Q: What does r2SCAN give for a neutral Al vacancy (next to 4 Al, 5 Ta and 3 Ti) in TiTaAl2 (C2/m) (36-atom cell)?
A: The density of states within about 0.4 eV of the Fermi level is 0.601 states/eV per atom.

Q: What does PBEsol give for A15 Ti3Ir (Pm-3n)?
A: The density of states within about 0.4 eV of the Fermi level is 1.332 states/eV per atom.

Task: estimate the MS2 result for Au (Cmcm) (under +0.8% of biaxial strain in the (11-20) plane) (remark: doubtful).
Answer: density of states within about 0.4 eV of the Fermi level 0.289 states/eV per atom

Task: estimate the optB88-vdW result for a P-for-As substitution (7-fold site) in ZrAs2 (Pnma) (1 of 16 replaced).
Answer: density of states within about 0.4 eV of the Fermi level 0.184 states/eV per atom

Task: estimate the PBE result for a Si-for-C substitution (site 2 of 2) in Ta3CN2 (Imm2) (doped with 16.7% silicon).
Answer: density of states within about 0.4 eV of the Fermi level 0.409 states/eV per atom

Q: What does PBEsol give for a neutral Ni vacancy defect in Al4Ni (C2/m) (supercell size: 30 atoms)?
A: The density of states within about 0.4 eV of the Fermi level is 0.410 states/eV per atom.

Task: estimate the PBE result for PbCaTiRuO6 (I-4).
Answer: density of states within about 0.4 eV of the Fermi level 0.299 states/eV per atom, spin polarisation near the Fermi level -58.83 % and largest spin moment on one atom 1.361 μB

Q: What does PBEsol give for Sb substituting for Te in PdPtSTe (Pmm2) (25% Sb)?
A: The density of states within about 0.4 eV of the Fermi level is 0.360 states/eV per atom.

Task: estimate the r2SCAN result for a Bi-for-W substitution in MoWTaN3 (R3) (1-in-4 doping, with +0.75% equibiaxial strain parallel to (0001)).
Answer: density of states within about 0.4 eV of the Fermi level 0.417 states/eV per atom

Q: What does PBE give for Se substituting for P in SrCuP (P63/mmc) (1 in 8) (remark: doubtful)?
A: The density of states within about 0.4 eV of the Fermi level is 0.221 states/eV per atom.

Q: What does MS2 give for Al2CS (R3m)?
A: The density of states within about 0.4 eV of the Fermi level is 0.091 states/eV per atom.

Task: estimate the vdW-DF-C09 result for a Pb-for-In substitution in In2Ca (Cmcm) (6.25% Pb-doped, under +1% (10-10) epitaxial strain).
Answer: density of states within about 0.4 eV of the Fermi level 0.223 states/eV per atom

Q: What does PW91 give for Al8NiCoRh2Ru4 (Cmmm)?
A: The density of states within about 0.4 eV of the Fermi level is 0.426 states/eV per atom.

Task: estimate the PBE result for a Si-for-Al substitution in AlV3 (Pm-3n) (1 of 8 replaced) (remark: doubtful).
Answer: density of states within about 0.4 eV of the Fermi level 1.452 states/eV per atom and spin polarisation near the Fermi level -3.78 %

Task: estimate the PBEsol result for PbSi3Ge2Sn2 (Fmm2).
Answer: density of states within about 0.4 eV of the Fermi level 0.098 states/eV per atom and energy of mixing from Si2GeSn and Pb2GeSn in the Pmm2 structure 41.74 meV/atom

Q: What does rev-vdW-DF2 give for ZrHf2STe4Se (Cm)?
A: The density of states within about 0.4 eV of the Fermi level is 0.255 states/eV per atom and the energy of mixing from Hf2ZrSSe5 and Hf2ZrSTe5 in the Cm structure is 3.924 meV/atom.